Simulation summary

* Zn2Ge2As3P (C2): GGA-PBE mean distance from P to its 4 nearest neighbours 2.382 Å, mean distance from As to its 4 nearest neighbours 2.475 Å
* ordered AlSb0.5P0.5 (Cm, #8): GGA-PBE mean distance from P to its 4 nearest neighbours 2.419 Å, mean distance from Sb to its 4 nearest neighbours 2.665 Å
* In2VPO8 (Amm2, #38): GGA-PBEsol mean distance from P to its 4 nearest neighbours 1.558 Å
* InGa2Al3PN5 (Cm): GGA-PBEsol mean distance from P to its 4 nearest neighbours 2.217 Å, mean distance from N to its 4 nearest neighbours 2.008 Å
* Zn2Ge2AsP3 (C2): GGA-PBE mean distance from P to its 4 nearest neighbours 2.376 Å, mean distance from As to its 4 nearest neighbours 2.462 Å
* InGa2AlP4 (Pm): GGA-PBEsol mean distance from P to its 4 nearest neighbours 2.407 Å
* ordered Ga0.5Al0.5P (Cm, #8): r2SCAN meta-GGA mean distance from P to its 4 nearest neighbours 2.367 Å
* InAl3N2AsP (Pm, #6): GGA-PBE mean distance from P to its 4 nearest neighbours 2.366 Å, mean distance from As to its 4 nearest neighbours 2.407 Å
* SiAsPO7 (P21, #4): GGA-PBEsol mean distance from P to its 4 nearest neighbours 1.539 Å, mean distance from As to its 4 nearest neighbours 1.697 Å
* Ga5AlP2NAs3 (Pm, #6): GGA-PBEsol mean distance from P to its 4 nearest neighbours 2.362 Å, mean distance from N to its 4 nearest neighbours 2.096 Å
* Ga7As3PSb3 (P1, #1): GGA-PBE mean distance from P to its 4 nearest neighbours 2.421 Å
* GaAl2As2P (Cm, #8): GGA-PBE mean distance from P to its 4 nearest neighbours 2.400 Å, mean distance from As to its 4 nearest neighbours 2.475 Å